First-principles data

a bilayer of α-In2Se3-type Al2Te3 (fourfold side up) on α-In2Se3-type Al2Te3 (fourfold side down) with its upper layer shifted 5/12 of the cell's long diagonal from AbBcA AcBbA stacking, sites lettered from the bottom, anions in capitals, AbBcA BaCcB is at 1/3
functional: r2SCAN+rVV10
remark: not checked against measurements
energy relative to AbBcA BaCcB stacking: 10.14 meV per unit cell
interlayer spacing between the facing atomic planes: 3.567 Å
electrostatic potential step (vacuum above minus below): 33.9 mV